DFT results

formula; symmetry; system; functional; remark; result
C10H8Br2F2Sb2Pd; P-1; -; BEEF-vdW; doubtful: it includes the strain energy of another functional's geometry; energy of formation -0.05 eV per atom
GaAl6BN8; P3m1; on the lattice of InAl6BN8; HSE06+BSE; -; refractive index at 589 nm with excitons 2.301
W4Ir3RhCo2; C2; -; DFT-r2SCAN; -; calculated band gap 0.00 eV
Zr2FeAl3; P63/mmc, #194; -; DFT-r2SCAN; not the ground state; "density of states within about 0.4 eV of the Fermi level 0.721 states/eV per atom; spin polarisation near the Fermi level 2.46 %"
NbV4Rh; F-43m, #216; [001] axis strained uniaxially by +3%; DFT (LDA); -; volume 13.6 Å³ per atom
Cs2AgAuCl6; I4/mmm; -; DFT-PBEsol; doubtful; static permittivity 14.5
NbV2O6; P42/mnm; -; DFT-HSE06; -; net moment 0.33 μB per atom
BaTiV2O8; P-3m1, #164; -; DFT-PBEsol; -; energy of formation -2.83 eV per atom
InSnCrCl6; P3, #143; [1-100], [11-20] shear strain component = +1.5%; vdW-DF-cx; -; net moment 0.33 μB per atom
PuSn; Fm-3m, #225; -; DFT-r2SCAN; not the ground state; volume 32.3 Å³ per atom
ordered In0.25Ga0.75Se; R3m, #160; -; r²SCAN+D3(BJ); -; energy of formation -0.65 eV per atom
YGa3; Pm-3m, #221; -1% (001) biaxial strain; DFT (LDA); -; "density of states within about 0.2 eV of the Fermi level 0.397 states/eV per atom; mean Fermi velocity 7.436 10⁵ m/s; energy relative to the unstrained cell 2.309 meV/atom; mean in-plane stress, positive in tension -1.943 GPa"
Mg2Sn2S3Se; R-3m, #166; -; DFT-PBEsol; -; volume 21.3 Å³ per atom
GeSeTe; Immm, #71; pressurized to 3 GPa; rVV10; -; volume 28.6 Å³ per atom
SrAg2Al3; P6/mmm, #191; -; PET-OMat-S (machine-learned potential); -; lowest optical phonon at the zone centre (negative if imaginary) 87.34 cm⁻¹
C6H16CoN10O8; P-1, #2; +1.2% (001) biaxial strain; r²SCAN+D3(BJ); -; calculated band gap 1.93 eV
V4InAlC2; P-6m2, #187; -; WC; doubtful: it includes the strain energy of another functional's geometry; energy of formation -0.48 eV per atom
HfTiPd2Ge4; P4mm, #99; -; DFT-HSE06; -; "elastic constant C33 201.2 GPa; elastic constant C44 75.80 GPa; Poisson's ratio (Hill average) 0.282; longitudinal speed of sound in a polycrystal 4.895 km/s; transverse speed of sound in a polycrystal 2.699 km/s; elastic Debye temperature 353.1 K"
neptunium monoselenide; Fm-3m, #225; -; TASK; -; net moment 2.34 μB per atom
SrN6; P21/m, #11; -; LAK; -; calculated band gap 4.33 eV
Sc2Nb2O7; Fd-3m, #227; -; DFT-r2SCAN; -; density of states within about 0.4 eV of the Fermi level 0.288 states/eV per atom
KSmS2; R-3m, #166; -; MS-PBEl; -; calculated band gap 0.00 eV
CoFe2Si; Fm-3m; -; DFT-PBEsol; -; volume 10.5 Å³ per atom
TaPd3Rh5; Imm2, #44; -; SevenNet-l3i5 (machine-learned potential); -; lowest optical phonon at the zone centre (negative if imaginary) 90.45 cm⁻¹